Computed values

crystal, symmetry, system, method, remark, electron band mass [m_e]
BrF3, "Cmc21, orthorhombic", -0.5% biaxial strain in the (001) plane, vdW-DF-C09, doubtful: it relaxed to a cell whose proportions differ from the given one's by over 8%, 1.47